{"formula": "SnRbGeSiP3", "sg": "Cmc2_1, no. 36", "xc": "r2SCAN+rVV10", "V/N [Å3/atom]": 26}
{"formula": "palladium disulfide", "sg": "P2_1/c, no. 14", "xc": "DFT-HSE06", "calculated smallest direct band-gap energy E_g,dir [eV]": 1.93}